Formula & System & Functional & Remark & Long-range migration barrier from the deepest site (charge +2) [eV] \\
\hline
oxygen vacancy in amorphous indium–gallium–zinc oxide (In:Ga:Zn atomic ratio 1:4:1) & 174-atom supercell, sample 7 & HSE06 (relaxed in HSE06) & a learned potential made the glass; not checked against measurements & 1.65 \\
oxygen vacancy in amorphous indium–gallium–zinc oxide (In:Ga:Zn atomic ratio 1:3:2) & 168-atom supercell, sample 4 & HSE06 (relaxed in HSE06) & a learned potential made the glass; not checked against measurements; corrected for the glass's own relaxation & 1.57 \\